First-principles data

Task: estimate the DFT-r2SCAN result for hexagonal HfTa₆Sn₆ [P6/mmm, #191].
Answer: volume per atom 21 Å³ per atom